DFT results

1. zinc monoxide (11-20) surface (R3m), 6.4 Å film: r²SCAN ionization potential 6.2 eV [experiment: ZnO (P63mc): ionisation energy = 8 eV (approximate)]